Calculated properties

## RaZnPF (P4/nmm)
HISS+SOC results
C13: 39.04 GPa
C33: 89.82 GPa
C44: 36.63 GPa
ν (Hill average): 0.260

## NaGeP (P63mc)
PBEsol results
C13: 17.94 GPa
C33: 61.38 GPa
C44: 17.68 GPa
ν (Hill average): 0.230
polycrystalline longitudinal sound velocity: 4.939 km/s
polycrystalline shear wave velocity: 2.926 km/s

## MgFe4Rh5 (P4/mmm)
r2SCAN results
C13: 131.7 GPa
C33: 279.8 GPa
C44: 115.0 GPa
largest local magnetic moment (spin contribution): 3.477 μ_B
ν (Hill average): 0.278
polycrystalline longitudinal sound velocity: 5.863 km/s

## CaZnPH (R-3m)
PBEsol results
C13: 29.21 GPa
C33: 111.1 GPa
C44: 48.04 GPa
ν (Hill average): 0.197
polycrystalline longitudinal sound velocity: 6.141 km/s
polycrystalline shear wave velocity: 3.773 km/s

## CrMn2Si (P4/mmm)
PBEsol results
C13: 202.9 GPa
C33: 467.5 GPa
C44: 131.9 GPa
ν (Hill average): 0.298
polycrystalline longitudinal sound velocity: 7.841 km/s
polycrystalline shear wave velocity: 4.209 km/s

## IrCo2NiGa4 (R-3m)
PBEsol results
C13: 133.6 GPa
C33: 336.2 GPa
C44: 50.47 GPa
largest local magnetic moment (spin contribution): 0.539 μ_B
ν (Hill average): 0.358
polycrystalline longitudinal sound velocity: 5.069 km/s

## Pt4Ni3Ga (I4/mmm)
PBEsol results
C13: 202.6 GPa
C33: 301.4 GPa
C44: 114.2 GPa
largest local magnetic moment (spin contribution): 0.636 μ_B
ν (Hill average): 0.334
polycrystalline longitudinal sound velocity: 4.740 km/s

## RhCo4 (P-6m2)
PBEsol results
C13: 131.9 GPa
C33: 457.0 GPa
C44: 104.8 GPa
largest local magnetic moment (spin contribution): 1.846 μ_B
ν (Hill average): 0.285

## IrCo2 (P-6m2)
PBEsol results
remark: not the ground state
C13: 141.7 GPa
C33: 412.2 GPa
C44: 113.8 GPa
largest local magnetic moment (spin contribution): 1.714 μ_B
ν (Hill average): 0.278
polycrystalline longitudinal sound velocity: 5.538 km/s

## Sc3HfCu2 (P4mm)
PBEsol results
C13: 68.53 GPa
C33: 112.7 GPa
C44: 48.33 GPa
largest local magnetic moment (spin contribution): 0.301 μ_B
ν (Hill average): 0.302
polycrystalline longitudinal sound velocity: 4.586 km/s

## SrCa2Te3 (P-3m1)
PBEsol results
C13: 27.35 GPa
C33: 62.15 GPa
C44: 31.78 GPa
ν (Hill average): 0.244
polycrystalline longitudinal sound velocity: 3.904 km/s
polycrystalline shear wave velocity: 2.273 km/s

## InVSe2 (P-6m2)
PBEsol results
C13: 18.15 GPa
C33: 111.0 GPa
C44: 11.30 GPa
ν (Hill average): 0.297
polycrystalline longitudinal sound velocity: 3.758 km/s
polycrystalline shear wave velocity: 2.020 km/s

## V5MoFe4 (P4/mmm)
PBEsol results
C13: 162.0 GPa
C33: 368.9 GPa
C44: 69.11 GPa
largest local magnetic moment (spin contribution): 0.907 μ_B
ν (Hill average): 0.351
polycrystalline longitudinal sound velocity: 6.512 km/s

## NaPdO6I (P312)
PBEsol results
C13: 21.73 GPa
C33: 44.58 GPa
C44: 16.49 GPa
ν (Hill average): 0.275

## CdInPSe (R3m)
PBEsol results
C13: 37.80 GPa
C33: 104.9 GPa
C44: 19.66 GPa
ν (Hill average): 0.326
polycrystalline longitudinal sound velocity: 4.138 km/s
polycrystalline shear wave velocity: 2.104 km/s

## Co5Pt4 (I4/mmm)
PBEsol results
C13: 195.0 GPa
C33: 341.9 GPa
C44: 159.4 GPa
largest local magnetic moment (spin contribution): 1.850 μ_B
ν (Hill average): 0.302
polycrystalline longitudinal sound velocity: 5.044 km/s